DD-PBE0 on HSE06 geometries run on rutile SnO2 in P4_2/mnm, tetragonal, Al on the Sn site, charge +1, spin 1, about C1 symmetry, nucleus: Sn with 6 O at 2.03 to 2.25 Å, 2.25 Å from the atom with the most spin, mean of 2 alike (remark: the isotropic part lacks core polarization) finished: a_iso(¹¹⁹Sn) = 52.0 MHz, A_dip(¹¹⁹Sn) (A∥ = A_iso + 2A_dip) = 2.41 MHz